Calculated properties

* CH3CH(CH3)NH2 adsorbed on the Al/Cu-terminated (101) surface of θ-CuAl2: rev-vdW-DF2 shortest bond from adsorbate N to surface Al 2.06 Å, C-C bond length within the adsorbate 1.52 Å, C-N bond length within the adsorbate 1.50 Å